| Compound | Symmetry | Case | Functional | Remark | Result |
|---|---|---|---|---|---|
| monoclinic HfSSe | #11 | -0.8% uniaxial strain along [001] | r2SCAN+rVV10 | - | elastic strain energy 0.655 meV/atom; uniaxial stress σ (positive in tension) -1.039 GPa |
| SnPt2S2Te3Se | - | 2D form, +1.2% uniaxial strain along a shortest lattice vector | DFT-PBEsol | - | elastic strain energy 1.073 meV/atom; in-plane uniaxial stress (+ tensile, − compressive) 0.754 N/m |
| orthorhombic SiGe | #25 | +3% biaxial strain in the (001) plane, other dimensions held | GFN1-xTB (tight binding) | - | elastic strain energy 20.30 meV/atom; average in-plane stress (tensile positive) 4.268 GPa |
| β-iron monoboride | #62 | +1.2% biaxial strain in the (001) plane | DFT-PBE | doubtful | elastic strain energy 3.396 meV/atom |
| Zn3SO2 | Cmc21 | +1.5% biaxial strain in the (001) plane | PET-OMat-S (machine-learned potential) | - | elastic strain energy 3.713 meV/atom; average in-plane stress (tensile positive) 2.625 GPa |
| orthorhombic In2Ga3N2As3 | #44 | +1% uniaxial strain along [100] | PET-MAD-S 1.6 (machine-learned potential) | - | elastic strain energy 0.690 meV/atom; uniaxial stress σ (positive in tension) 1.127 GPa |
| GaAlPSb | Pmm2 | -2% biaxial strain in the (010) plane | DFT (LDA) | - | elastic strain energy 8.753 meV/atom; average in-plane stress (tensile positive) -2.964 GPa |
| In6P5As | C222 | -2.4% biaxial strain in the (001) plane | GFN1-xTB (tight binding) | - | elastic strain energy 7.282 meV/atom; average in-plane stress (tensile positive) -1.833 GPa |
| α-tin monoxide | - | +0.5% biaxial strain in the (001) plane | optB88-vdW | - | elastic strain energy 0.443 meV/atom; average in-plane stress (tensile positive) 0.709 GPa |
| monoclinic CoPt3Ni2 | #12 | +1.5% biaxial strain in the (001) plane, other dimensions held | EAM (force field) | - | elastic strain energy 8.172 meV/atom; average in-plane stress (tensile positive) 6.667 GPa |
| rhombohedral SnGe3 | #160 | -1.5% uniaxial strain along [11-20], other dimensions held | GFN1-xTB (tight binding) | - | elastic strain energy 1.942 meV/atom; uniaxial stress σ (positive in tension) -1.553 GPa |
| rhombohedral WTi3C4 | #166 | +2% biaxial strain in the (0001) plane, other dimensions held | PET-OMat-S (machine-learned potential) | - | elastic strain energy 16.49 meV/atom; average in-plane stress (tensile positive) 12.40 GPa |
| SnGeS3Se | Ima2 | +1.5% biaxial strain in the (001) plane | DFT-PBE | - | elastic strain energy 2.726 meV/atom; average in-plane stress (tensile positive) 1.199 GPa |
| rhombohedral NiCu5Al2 | #166 | -3% biaxial strain in the (11-20) plane | DFT-PBEsol | doubtful | elastic strain energy 23.47 meV/atom |
| InAlPSb | P3m1 | -1% biaxial strain in the (11-20) plane | PET-MAD-S 1.6 (machine-learned potential) | - | elastic strain energy 1.765 meV/atom; average in-plane stress (tensile positive) -1.061 GPa |
| monoclinic SiSn | #8 | +1.5% biaxial strain in the (001) plane, other dimensions held | PET-OMAD-S (machine-learned potential) | - | elastic strain energy 4.756 meV/atom; average in-plane stress (tensile positive) 1.855 GPa |